Formula, Space group, Method, Result
Co2O(PO4), #141, r2SCAN+U, states at the Fermi level 0.12 per eV per atom
Ba2Rh5Sb4, #69, r2SCAN meta-GGA, states at Fermi level with spin-orbit coupling 0.57 per eV per atom